{"compound": "indium gallium oxide (amorphous, 2 In per 1 Ga)", "system": "Ga atom (bonded to 4 O; 2.94 Å from the defect) at interstitial H (charge -1; as a hydroxyl; nearest metals Ga at 2.5 Å, In at 2.5 Å, In at 2.9 Å, In at 2.9 Å and Ga at 2.9 Å)", "method": "r2SCAN", "remark": "not checked against measurements; a learned potential made the glass; metals trap two of the electrons, and in HSE06 such forms are almost never as stable as charge +1; includes a lasting rearrangement of the glass; without the cell's charged background, about 0.2 eV higher per unit of positive charge; with the core hole its sign may differ", "initial-state Ga 1s binding energy relative to the average for gallium in the defect-free film [eV]": 0.08, "defect-induced initial-state shift in the Ga 1s binding energy of the same atom [eV]": 0.17}
{"compound": "wet chemical oxidation of the Ga-N bond in GaN (cluster model GaCl2(H2O)-NH2) by aqueous Br2", "system": "3 further explicit waters, etchant at 1 mol/L, multistep oxidation", "method": "ωB97M-V/C-PCM//B3LYP-D4", "remark": "this method missed its lab check; a lower path may exist; rough, as its top isn't a saddle; the metal has fewer neighbors than in many solids, so may react far more easily than its film; the metal may hold too few waters; ωB97M-V's barriers on metals are below measured ones", "ΔG‡(25 °C, largest rise from reactants or any earlier minimum) [kJ mol⁻¹]": 83.7, "decadic logarithm of the Eyring–Polanyi rate per bond in s⁻¹ at 25 °C with etchant at 1 mol dm⁻³": -1.9}
{"compound": "SiOCN glass (H atomic fraction 11%, model stoichiometry Si40O40N18C10H14)", "system": "reaction Si-O + HCl → Si-Cl + H-O of one molecule with one Si-O bond, at one 1.62 Å bond picked for a low transition state, with the attacked Si bonded to 3 O and 1 N, and the leaving O to 2 Si at an angle of 111° to the bond", "method": "r²SCAN on r²SCAN+rVV10 geometries", "remark": "not checked against measurements; the glass is a bond-switching model", "energy of the unreacted molecule adjacent to the bond vs. the isolated molecule and guest-free glass [eV]": -0.13}
{"compound": "tetragonal P42/nmc ZrO2 with Ge and Ti substituting 6.25% and 6.25% of the cations, respectively", "system": "stress-free, one quasi-random Zr28Ge2Ti2O64 cell", "method": "r²SCAN+rVV10", "average Z*_Born(Ge) [e]": 3.97, "average Z*_Born(Zr) [e]": 5.44, "average Z*_Born(Ti) [e]": 5.32, "average Z*_Born(O) [e]": -2.67}